Simulation summary

Formula	Symmetry	System	Method	E<sub>vac</sub> − E<sub>F</sub> [eV]
antiperovskite Er<sub>3</sub>TlC	Pm-3m, No. 221	(110) facet	DFT (PBEsol)	2.5